Simulation summary

r2SCAN run on Ba3SrAl2Os2O12 (Pn-3m) finished: shear modulus μ = 105 GPa, Young's modulus (Y) = 264 GPa
r2SCAN run on LaSmSiO5 (P21/c) (remark: 4f levels left out) finished: theoretical E_gap = 5.25 eV
HSE06 run on BiAl2P (#122) finished: theoretical direct gap E_g^dir = 1.45 eV, theoretical SOC-corrected band gap = 1.17 eV
r2SCAN+rVV10 run on YNbPd2Se5 (P4/mmm) finished: mean atomic volume = 20.0 Å³/atom
r2SCAN run on Ti3Y2B2 (#8) finished: net magnetic moment μ = 0.14 μB/atom
r2SCAN run on Zn2Gd2O5 (#122) finished: heat of formation = -2.65 eV/atom
r2SCAN run on SnInAu2ScTh (#156) finished: heat of formation = -0.71 eV/atom
r2SCAN+rVV10 run on Bi2Y3Na5O10 (#12) finished: D_calc = 5.63 g/cm³, energy relative to the most stable decomposition products = 43 meV atom⁻¹, crystal binding energy relative to isolated atoms = 5.03 eV/atom
HSE06 run on RuNaO3 (#62) finished: theoretical direct gap E_g^dir = 1.41 eV
LDA run on PtSe (#166) finished: incompressibility = 79 GPa
r2SCAN run on FeCoLi4S4 (#111) finished: site magnetic moment (max.) = 3.25 μ_B, magnetic polarization J = 0.00 T, min(E_non-FM) − E_FM = -56 meV per magnetic atom
r2SCAN+rVV10 run on Th3OsH4O4 (P4/mmm), (102) surface (remark: perhaps lowered by a distortion) finished: surface energy σ = 1.16 J/m²